According to rev-vdW-DF2, CH2CH2OH on PF3-precovered Mo(110) (3.6 PF3/nm²) (1.12 nm² cell) has an intramolecular O–H bond length of the adsorbed species of 0.98 Å. At the r²SCAN level, an H atom (neighbours In at 1.80 Å (which has 5 O); nearest O at 2.58 and 2.70 Å; H at 1.87 Å) at two interstitial H from a split H2 (charge 0; as one H on metal and a hydroxyl; the metals nearest to either H are In at 1.8 Å, Ga at 2.3 Å, In at 2.7 Å, In at 2.7 Å and In at 2.8 Å) in amorphous indium-gallium oxide (1:1 In:Ga) (remark: such values missed their lab check, which had only other elements; a learned potential made the glass) shows a C_Q(²H) of 0.043 MHz and an EFG asymmetry parameter η of 0.11.